{"formula": "Tl2CdHfO4", "sg": "P2/m, no. 10", "xc": "HSE06+D3", "theoretical least direct gap [eV]": 2.02, "theoretical band gap with spin-orbit coupling [eV]": 1.14, "density [g/cm³]": 10.21, "energy above competing phases [meV/atom]": 103}